Formula  Space group  System  Functional  Remark  Result
TiSe₂  P6₃mc, #186  -  rev-vdW-DF2  -  density of states within about 0.2 eV of the Fermi level 0.347 states/eV per atom
Hf₂GaC  R3m, #160  -  PET-OMAD-S (machine-learned potential)  without LO-TO splitting  highest zone-center phonon 598 cm-1
WSe₃  P4̄2₁m, #113  -  rev-vdW-DF2  -  density of states within about 0.4 eV of the Fermi level 0.628 states/eV per atom; energy relative to the P4/mbm structure 181.8 meV/atom
RuFeZn4  Pmmm  -  LDA  doubtful  magnetocrystalline anisotropy (positive for an easy axis) -0.130 meV/atom; magnetocrystalline anisotropy per volume (positive for an easy axis) -1.679 MJ/m³
C₁₂H₂₄MnN₆O₂S₄  P2₁/c, #14  at p = 2 GPa  rVV10  without LO-TO splitting  highest zone-center phonon 3350 cm-1
SnS₂O₈  C2/m, #12  -  G0W0+BSE  -  binding energy of the lowest direct exciton 1.319 eV; refractive index at 589 nm with excitons 1.683
C₆H₁₆O₄P₂  P1̄, #2  -  rVV10  doubtful  hole mass (harmonic mean over directions) 1.614 m_e
Fe₂Co₂Pt₄Ni₅  Cm, #8  -  PET-OMat-S (machine-learned potential)  -  volume 13 Å³/atom
Ir2BiAsS2  P21  -  mBJ  -  hole mass (harmonic mean over directions) 0.512 m_e
SnSeTe  P1, #1  at the lattice parameters of WSeTe  LDA  -  density of states within about 0.4 eV of the Fermi level 0.421 states/eV per atom
V₂Sn  Cmcm, #63  at the lattice parameters of V₂Al  r2SCAN  -  reflectance at 589 nm 53.18 %; refractive index at 589 nm 3.929; refractive index at 193 nm 1.899; extinction coefficient at 193 nm 2.274
NaClF₆  R3̄m, #166  -  r2SCAN  -  formation energy -1.1 eV/atom